1. C15 TaCo$_2$ (space group Fd-3m, #227), Zr$_\text{Ta}$ center, 1 in 8: rSCAN (remark: doubtful: it includes the strain energy of another functional's geometry) substitution energy E$_{sub}$ -0.1 eV